rev-vdW-DF2//r2SCAN+rVV10 predicts that the etch step CH3Cl(g) → CH3 (on 1 Ti) + Cl (on 1 Ti) (CH3Cl breaking its C-Cl bond) on clean TiN(100) surface (1.16 nm² cell) (remark: not checked against measurements; its electronic state is in doubt) has an E_ads before reaction (negative = bound) of -0.46 eV and a reaction energy referenced to the separated reactants of -1.77 eV.